Calculated properties

| crystal | case | method | remark | result |
|---|---|---|---|---|
| InGaZnO₄ (amorphous, surface OH: 6.9 nm⁻²) | band of the symmetric Si-Cl stretch of Cl bonded to Si (mixed with the skeletal bend at Si bonded to two Cl, O and Si; the 3rd highest in wavenumber of 3 such; one mode per cell) at the reacting site before the step O-H* + O-Si(SiCl3)Cl2* → (O)2Si(SiCl3)Cl* + HCl (earlier: Si2Cl6 binds at O-H and loses Cl as HCl; SiCl3 = trichlorosilyl), cell covering 1.2 square nanometres | rev-vdW-DF2 | one small patch, and a learned potential made the glass | mean length of the stretching bonds 2.068 Å |
| Ir(CH₂CHCH₂)₃* + H* → Ir(CH₂CHCH₂)₂* + CH₃CHCH₂* on Ir(211) (5.5 H/nm² precoverage) | 1.82 nm² of surface per periodic cell | RPBE//rev-vdW-DF2 | only an estimate, as no saddle converged | activation barrier from the separately adsorbed reactants 1.32 eV |